Relaxed structures from a DFT study of Sn on Ge's site next to interstitial F in SiGe (F-43m); an ordered alloy

They can include metastable forms, forms that only their symmetry keeps from distorting, and reference structures, such as a clean host or a free molecule. Many lattices were held, and may come from another functional. Learned potentials proposed many of the starting structures, and made any amorphous part.

A supercell with the defect (1 F, 31 Ge, 32 Si and 1 Sn atoms, charge -1), relaxed in r2SCAN:
65
Lattice="-0.0001 0 -11.0936 11.0935 0 0.0001 0 -11.0935 0" pbc="T T T"
Ge 5.576 -11.076 -11.074
Ge 8.303 -8.303 -11.091
Ge 11.076 -5.575 -11.074
Ge 11.057 -11.057 -11.003
Si 1.392 -9.698 -9.673
Si 6.947 -9.691 -9.701
Si 4.155 -6.929 -9.711
Si 9.691 -6.946 -9.701
Si 1.332 -4.196 -9.671
Si 6.929 -4.156 -9.711
Si 9.698 -1.392 -9.673
Si 4.196 -1.333 -9.671
Ge 2.793 -11.076 -8.291
Ge 0 -8.312 -8.307
Ge 5.547 -8.317 -8.32
Ge 2.765 -5.546 -8.321
Ge 8.317 -5.546 -8.32
Ge 5.546 -2.765 -8.32
Ge 11.076 -2.792 -8.291
Ge 8.312 0.001 -8.307
Si 4.166 -9.691 -6.92
Si 9.714 -9.713 -6.931
Si 1.392 -6.928 -6.939
Si 6.936 -6.936 -6.931
Si 4.155 -4.156 -6.938
Si 9.691 -4.166 -6.92
Si 1.387 -1.387 -6.938
Si 6.928 -1.392 -6.939
Ge 2.776 -8.303 -5.563
Ge 0 -5.559 -5.554
Ge 8.303 -2.775 -5.564
Ge 0.007 -0.006 -5.551
Ge 5.56 0.001 -5.554
Ge 8.327 -8.326 -5.54
Ge 5.547 -5.546 -5.549
Ge 2.773 -2.772 -5.538
Si 1.422 -9.685 -4.181
Si 6.936 -9.713 -4.153
Si 4.166 -6.946 -4.176
Si 9.714 -6.935 -4.153
Si 1.392 -4.193 -4.169
Si 6.947 -4.166 -4.176
Si 4.194 -1.392 -4.169
Si 9.685 -1.421 -4.182
Ge 2.863 -11.057 -2.81
Ge 0.007 -8.314 -2.766
Ge 5.559 -8.312 -2.773
Ge 2.793 -5.575 -2.791
Ge 8.312 -5.559 -2.773
Ge 11.056 -2.862 -2.81
Ge 5.576 -2.792 -2.791
Ge 8.315 -0.006 -2.766
F 0.112 -0.114 -2.662
Si 1.141 -1.142 -1.632
Si 4.194 -9.698 -1.381
Si 9.686 -9.685 -1.351
Si 1.388 -6.928 -1.386
Si 6.928 -6.928 -1.382
Si 4.196 -4.196 -1.441
Si 9.698 -4.193 -1.381
Si 6.929 -1.387 -1.386
Sn 2.656 -2.656 -0.117
Ge 2.773 -8.328 -0.001
Ge 5.546 -5.546 -0.008
Ge 8.328 -2.772 0

A supercell with the defect (1 F, 31 Ge, 32 Si and 1 Sn atoms, charge -1), relaxed in PBEsol:
65
Lattice="-0.0001 0 -11.0936 11.0935 0 0.0001 0 -11.0935 0" pbc="T T T"
Ge 5.572 -11.08 -11.074
Ge 11.08 -5.573 -11.074
Ge 11.057 -11.056 -11.012
Si 1.396 -9.701 -9.675
Si 6.948 -9.692 -9.705
Si 4.158 -6.934 -9.709
Si 9.692 -6.948 -9.705
Si 1.339 -4.2 -9.667
Si 6.934 -4.158 -9.709
Si 9.701 -1.396 -9.675
Si 4.2 -1.34 -9.667
Ge 2.793 -11.08 -8.294
Ge -0.001 -8.312 -8.313
Ge 5.547 -8.322 -8.319
Ge 2.768 -5.552 -8.315
Ge 8.322 -5.547 -8.319
Ge 5.552 -2.768 -8.315
Ge 11.08 -2.792 -8.294
Ge 8.312 0.001 -8.313
Si 4.161 -9.692 -6.919
Si 9.712 -9.712 -6.937
Si 1.39 -6.93 -6.936
Si 6.935 -6.935 -6.931
Si 4.158 -4.158 -6.933
Si 9.692 -4.161 -6.919
Si 1.388 -1.388 -6.94
Si 6.93 -1.39 -6.936
Ge 2.768 -8.308 -5.559
Ge 0 -5.554 -5.554
Ge 8.308 -2.767 -5.559
Ge 0.004 -0.004 -5.56
Ge 5.554 0 -5.554
Ge 8.325 -8.325 -5.542
Ge 5.547 -5.547 -5.545
Ge 2.772 -2.772 -5.539
Si 1.408 -9.692 -4.175
Si 6.93 -9.712 -4.154
Si 4.162 -6.948 -4.175
Si 9.712 -6.93 -4.154
Si 1.396 -4.191 -4.165
Si 6.948 -4.161 -4.175
Si 4.191 -1.396 -4.165
Si 9.693 -1.408 -4.174
Ge 2.855 -11.057 -2.81
Ge 0.004 -8.307 -2.77
Ge 5.554 -8.312 -2.774
Ge 2.793 -5.573 -2.787
Ge 8.312 -5.554 -2.774
Ge 11.057 -2.855 -2.81
Ge 5.573 -2.793 -2.787
Ge 8.307 -0.004 -2.769
F 0.084 -0.083 -2.687
Si 1.153 -1.153 -1.62
Si 4.191 -9.701 -1.377
Si 9.692 -9.692 -1.365
Si 1.388 -6.927 -1.385
Si 6.93 -6.93 -1.384
Si 4.2 -4.2 -1.434
Si 9.702 -4.191 -1.377
Si 6.927 -1.388 -1.385
Sn 2.66 -2.66 -0.113
Ge 2.772 -8.328 -0.002
Ge 8.308 -8.308 -0.006
Ge 5.552 -5.552 -0.005
Ge 8.328 -2.771 -0.002

A supercell with the defect (1 F, 31 Ge, 32 Si and 1 Sn atoms, charge -1), relaxed in RPBE:
65
Lattice="-0.0001 0 -11.0936 11.0935 0 0.0001 0 -11.0935 0" pbc="T T T"
Ge 5.572 -11.079 -11.075
Ge 11.079 -5.572 -11.075
Ge 11.057 -11.057 -11.012
Si 1.396 -9.7 -9.675
Si 6.947 -9.691 -9.705
Si 4.157 -6.934 -9.709
Si 9.691 -6.947 -9.705
Si 1.337 -4.203 -9.664
Si 6.934 -4.157 -9.709
Si 9.7 -1.396 -9.675
Si 4.203 -1.337 -9.663
Ge 2.792 -11.079 -8.294
Ge -0.001 -8.312 -8.313
Ge 5.547 -8.321 -8.32
Ge 2.769 -5.552 -8.314
Ge 8.321 -5.547 -8.32
Ge 5.552 -2.769 -8.314
Ge 11.079 -2.792 -8.295
Ge 8.312 0.001 -8.313
Si 4.162 -9.691 -6.92
Si 9.711 -9.711 -6.938
Si 1.389 -6.93 -6.936
Si 6.935 -6.935 -6.931
Si 4.157 -4.158 -6.933
Si 9.691 -4.162 -6.919
Si 1.388 -1.388 -6.941
Si 6.93 -1.389 -6.936
Ge 2.77 -8.306 -5.56
Ge -0.001 -5.554 -5.555
Ge 8.307 -2.769 -5.56
Ge 0.003 -0.003 -5.563
Ge 5.553 0.001 -5.555
Ge 8.325 -8.325 -5.542
Ge 5.547 -5.547 -5.545
Ge 2.771 -2.771 -5.539
Si 1.41 -9.689 -4.178
Si 6.929 -9.711 -4.155
Si 4.162 -6.947 -4.175
Si 9.711 -6.929 -4.155
Si 1.396 -4.191 -4.166
Si 6.947 -4.162 -4.175
Si 4.191 -1.396 -4.166
Si 9.69 -1.409 -4.177
Ge 2.855 -11.057 -2.809
Ge 0.003 -8.304 -2.77
Ge 5.554 -8.312 -2.774
Ge 2.792 -5.572 -2.788
Ge 8.312 -5.554 -2.774
Ge 11.057 -2.855 -2.809
Ge 5.572 -2.792 -2.788
Ge 8.304 -0.003 -2.77
F 0.081 -0.079 -2.691
Si 1.169 -1.169 -1.604
Si 4.192 -9.7 -1.378
Si 9.689 -9.689 -1.363
Si 1.388 -6.926 -1.385
Si 6.93 -6.93 -1.384
Si 4.203 -4.203 -1.435
Si 9.7 -4.192 -1.378
Si 6.926 -1.388 -1.385
Sn 2.668 -2.667 -0.105
Ge 2.771 -8.327 -0.002
Ge 8.307 -8.306 -0.003
Ge 5.552 -5.552 -0.004
Ge 8.327 -2.771 -0.002
